Simulation summary

Within PBE, GdNbN2S in Cmcm is found to have a total magnetic moment per atom of 0.00 μ_B/atom.
rhombohedral Ca<sub>2</sub>Hg<sub>2</sub>FeO<sub>5</sub> in #160 was studied in r2SCAN+U, where its total magnetic moment per atom equals 0.00 μ_B/atom.
hexagonal NaZnN in #194 was studied in r2SCAN, where its total magnetic moment per atom equals 0.00 μ_B/atom.
tetragonal HgZn<sub>4</sub>Te<sub>5</sub> in #82 was studied in HSE06, where its total magnetic moment per atom equals 0.00 μ_B/atom.
tetragonal Ce<sub>3</sub>Ni<sub>2</sub>Si<sub>2</sub>N<sub>3</sub> in #139 was studied in r2SCAN, where its total magnetic moment per atom equals 0.00 μ_B/atom.
monoclinic PbGeTe<sub>2</sub> in #8 was studied in r2SCAN+rVV10, where its total magnetic moment per atom equals 0.00 μ_B/atom.
Sc2FeSi2 in P4/mbm was studied in r2SCAN, where its total magnetic moment per atom equals 0.00 μ_B/atom.
tetragonal YCu<sub>2</sub>As<sub>2</sub> in #129 was studied in r2SCAN, where its total magnetic moment per atom equals 0.00 μ_B/atom.